First-principles data

| Crystal | Symmetry | Case | Functional | Mean transverse normal strain [%] |
|---|---|---|---|---|
| Cd₃Dy | I4/mmm, #139 | +2.4% [110] uniaxial strain | PBEsol | -0.873 |
| BaLa₂MgS₅ | I4/mcm, #140 | -1% [110] uniaxial strain | r2SCAN | 0.248 |
| PbPd₅Sn | P4/mmm, #123 | -1% [001] uniaxial strain | r2SCAN | 0.412 |
| AgAuCe₂Si₂ | P3m1, #156 | -3% [11̄00] uniaxial strain | PBEsol | 1.323 |
| B₂Co₂La | I4/mmm, #139 | +1.5% [001] uniaxial strain | r2SCAN | -0.300 |
| chalcopyrite AgInSe₂ | - | +1.6% [001] uniaxial strain | HSE06 | -0.672 |
| Mo₂V₃ | R3̄m, #166 | -3% [112̄0] uniaxial strain | r2SCAN | 1.175 |
| TiSiC2 | P63mc | +1.5% uniaxial strain along [11-20] | r2SCAN | -0.350 |
| Ba₂O₆SnTi | P4/mmm, #123 | +0.75% [001] uniaxial strain | r2SCAN | -0.188 |
| MgHgGe2P4 | I-4 | -2.4% uniaxial strain along [001] | HSE06 | 0.845 |
| stannite Cu2ZnGeS4 | I-42m | +1% uniaxial strain along [001] | HSE06 | -0.524 |
| AgSe | I4/m | +1.2% uniaxial strain along [001] | r2SCAN | -0.404 |
| Al₂CuTi₂ | R3m, #160 | +2% [0001] uniaxial strain | r2SCAN | -0.447 |
| Al₂MoTi₃ | P3̄m1, #164 | -0.75% [0001] uniaxial strain | r2SCAN | 0.146 |
| AsSe₃Tl₃ | R3m, #160 | +0.75% [11̄00] uniaxial strain | PBEsol | -0.247 |
| Co₆Ge₆U | P6/mmm, #191 | +0.8% [112̄0] uniaxial strain | PBEsol | -0.184 |
| Hg₃S₆Te₂Zn₅ | P3m1, #156 | -0.5% [0001] uniaxial strain | r2SCAN | 0.150 |
| BaO₂Zn | P3₁21, #152 | +1% [0001] uniaxial strain | HSE06 | -0.332 |
| UGeSe | I4/mmm | +0.5% uniaxial strain along [001] | PBEsol | -0.087 |
| Ag₃Nb | P4/nmm, #129 | -1.5% [001] uniaxial strain | r2SCAN | 0.483 |
| famatinite-type In3GaAs4 | I-42m | +3% uniaxial strain along [001] | r2SCAN | -0.987 |
| Pb₄STe₃ | P4/mmm, #123 | +1% [001] uniaxial strain | HSE06 | -0.054 |
| Ru2RhNi2Ga5 | R-3m | +1% uniaxial strain along [0001] | r2SCAN | -0.294 |
| tetragonal CaTiO3 | I4/mcm | -1.5% uniaxial strain along [001] | HSE06 | 0.469 |
| Ge₂N₈SiSn₃ | R3m, #160 | -0.5% [11̄00] uniaxial strain | HSE06 | 0.108 |
| chalcopyrite MgSiP2 | I-42d | -4.5% uniaxial strain along [110] | HSE06 | 1.573 |
| Al₆MoNb | P4/mmm, #123 | -4.5% [001] uniaxial strain | r2SCAN | 1.029 |
| Ba₂O₄Ta | I4/mmm, #139 | -1.6% [001] uniaxial strain | r2SCAN | 0.356 |
| Al₇Mo₆ | R3̄m, #166 | -2% [0001] uniaxial strain | r2SCAN | 0.452 |
| Co₉CuTiW | R3m, #160 | +0.75% [11̄00] uniaxial strain | PBEsol | -0.229 |
| tetragonal C₂Y | - | +1% [110] uniaxial strain | r2SCAN | -0.139 |
| Cu₈Pd | I4/mmm, #139 | -1.2% [001] uniaxial strain | r2SCAN | 0.538 |